NbWB4 (R3m), 1 + 1 superlattice by MGGAC => calculated electronic band gap 0.0 eV